Computed values

HSE06 hybrid DFT run on an O vacancy near the interface of amorphous Al2O3 on amorphous InGaZn4O7, 0.1 Å into the amorphous Al2O3 from interface 1, total charge +2, reaction: H in the O vacancy + H on a nearby anion → the vacancy + H2 (remark: one path at one site in one model; an end point may not be fully relaxed; the path dips below its start; not checked against measurements) finished: reaction energy (final less initial state) = 0.26 eV
HSE06 hybrid DFT run on a regular Si-Si bond near the interface of SiO2 on Si0.75Ge0.25(001) strained to Si, 1.6 Å into the Si0.75Ge0.25 from interface 1, total charge 0, reaction: among the atoms of Si-Si + H2O, a step that breaks Si-Si and O-H and forms Si-O, Si-H and Si-O (remark: one path at one site in one model; not checked against measurements) finished: reaction energy (final less initial state) = 0.31 eV
r2SCAN meta-GGA run on normal Si-O bond near the interface of a-SiO2 on a-InGaZnO4, 0.1 Å into the amorphous InGaZnO4 from interface 2, total charge 0, reaction: Si-O + H2 → Si-H + H-O (remark: one path at one site in one model; an end point may not be fully relaxed; the path dips below its start; the path dips below its end; the products have a lower arrangement; not checked against measurements) finished: reaction energy (final less initial state) = 1.29 eV
HISS run on N-Ga2Al dangling bond near the polar Al0.25Ga0.75N/Si3N4 interfaces, 1.0 Å into the Al0.25Ga0.75N from interface 2, the N face, (000-1), of Al0.25Ga0.75N against Si3N4, total charge +1, reaction: N-H + H on an anion → bare N + H2 (remark: one path at one site in one model; the bonds that change differ from those named; the end was held apart, and is no minimum; the H2 is bound to the site; the path dips below its start; a lower spin state wasn't relaxed; not checked against measurements) finished: reaction energy (final less initial state) = 5.09 eV
r2SCAN+rVV10 run on •Si≡O_3 centre near the Si(001)/SiO2 interface (model 3), 3.6 Å into the amorphous SiO2 from interface 2, total charge 0, reaction: Si-H + HF → Si-F + H2 (remark: one path at one site in one model; not checked against measurements) finished: reaction energy (final less initial state) = -0.95 eV
HSE06 hybrid DFT run on O vacancy near the interface of a-Al2O3 on In2O3(001) in the bixbyite (Ia-3) structure, 0.1 Å into the amorphous Al2O3 from interface 1, total charge +2, reaction: H in the O vacancy + H on a nearby anion → the vacancy + H2 (remark: one path at one site in one model; an end point may not be fully relaxed; may include a change elsewhere in the stack; the path dips below its end; the reactants have a lower arrangement; not checked against measurements) finished: reaction energy (final less initial state) = -0.15 eV
r2SCAN+rVV10 run on regular Si-O bond near the interface of monoclinic HfO2(001) on amorphous SiO2, 0.6 Å into the amorphous SiO2 from interface 1, total charge 0, reaction: Si-O + H2 → Si-H + H-O (remark: one path at one site in one model; the bonds that change differ from those named; may include a change elsewhere in the stack; not checked against measurements) finished: reaction energy (final less initial state) = 1.01 eV
r2SCAN meta-GGA run on O-vacancy defect near the interface of an amorphous HfO2 film on amorphous In3GaZn2O8, 0.0 Å into the amorphous HfO2 from interface 2, total charge +1, reaction: H in the O vacancy → the vacancy + H on a nearby anion (remark: one path at one site in one model; the reactants have a lower arrangement; the products have a lower arrangement; not checked against measurements) finished: reaction energy (final less initial state) = 1.20 eV